HSEsol run on HfFe₂Al in Immm, no. 71 (remark: doubtful: the run may have ended in a false, metastable or unconverged electronic or spin state) finished: density of states within about 0.4 eV of the Fermi energy = 0.168 states/eV per atom, spin polarisation in the vicinity of the Fermi level = -80.00 %, maximum site-projected spin moment = 0.751 μB
HSE06 run on IrNiGe₂ in Pmc2₁, no. 26 finished: density of states within about 0.2 eV of the Fermi energy = 0.212 states/eV per atom
SCAN run on tetragonal thallium monosulfide in I4/mcm, no. 140, (1 0 1) surface plane, 5.1 Å thick film (remark: doubtful: it includes the strain energy of another functional's geometry) finished: surface formation energy = 0.24 J m-2
HSE06 run on Ta₂MoPd in P4/mmm, no. 123, tungsten dopant on a tantalum site, 1/16 substitution finished: density of states within about 0.4 eV of the Fermi energy = 0.624 states/eV per atom
LDA run on In₅AlAs₃Sb₃ in Amm2, no. 38, (1 1 0) surface plane, 8.2 Å thick film (remark: doubtful: it includes the strain energy of another functional's geometry) finished: surface formation energy = 0.49 J m-2
r²SCAN run on SnGe₄Si₉ in R3m, no. 160, neutral hydrogen in an interstitial position, simulation box of 42 atoms finished: greatest distance moved by any host atom = 0.418 Å
WC run on CaMgAl in P6̄2m, no. 189 (remark: doubtful) finished: density of states within about 0.2 eV of the Fermi energy = 0.574 states/eV per atom
GGA-PBEsol run on Hf₄Zr₃C₂N₅ in I4mm, no. 107 finished: density of states within about 0.4 eV of the Fermi energy = 0.267 states/eV per atom
HISS run on ZrAuIn in P6̄2m, no. 189, (101̄0) surface plane, 18.7 Å thick film finished: density of states within about 0.2 eV of the Fermi energy = 0.412 states/eV per atom
AM05 run on B2 iron monosilicide, lead dopant on a silicon site, 1/16 substitution (remark: doubtful: it includes the strain energy of another functional's geometry) finished: energy of substitution = 5.38 eV
r²SCAN run on La₃ScZn₄ in P4/mmm, no. 123, neutral zinc monovacancy (5-fold site), simulation box of 32 atoms finished: density of states within about 0.4 eV of the Fermi energy = 0.934 states/eV per atom
r²SCAN run on Y₃Cu₃PdGa₄ in Imm2, no. 44 finished: density of states within about 0.4 eV of the Fermi energy = 0.532 states/eV per atom, mixing energy relative to Y₃Pd₄Ga₄ and Y₃Cu₄Ga₄ in the Immm structure = -1.890 meV atom⁻¹